DFT results

rhombohedral Ga3In4P2As5 [No. 160] was studied in PBEsol, where its atomic volume equals 25.0 Å3/atom.

monoclinic IrN2 [No. 14] (+0.75% [100] uniaxial strain) was studied in HSE06, where its theoretical lowest direct band-gap energy E_dir equals 1.833 eV, its elastic strain energy equals 1.246 meV per atom and its stress along the uniaxial loading direction (positive for tension) equals 5.920 GPa.

Within Stillinger-Weber (force field), CdZn2S2Te [P3m1] is found to have a modulus of rigidity (Hill average) of 37.97 GPa, a VRH-averaged elastic modulus E of 98.84 GPa, an elastic stiffness constant C11 of 153.0 GPa, an elastic stiffness constant C12 of 65.47 GPa, an elastic stiffness constant C13 of 48.38 GPa and an elastic stiffness constant C33 of 124.2 GPa.

Within PBEsol, rhombohedral Sn3ZrS8 [No. 166] is found to have an elastic stiffness constant C13 of 18.21 GPa, an elastic stiffness constant C33 of 77.48 GPa, an elastic stiffness constant C44 of 21.37 GPa, an isotropic Poisson ratio (VRH) of 0.241, an aggregate compressional wave velocity V_P of 4.122 km s⁻¹ and a transverse acoustic velocity v_T in polycrystalline form of 2.407 km s⁻¹.